C8H5F3N2O in P-1, No. 2 by HSE06 → theoretical E_gap 3.36 eV
CsCd13 in Fm-3c, No. 226 by r2SCAN → theoretical E_gap 0.00 eV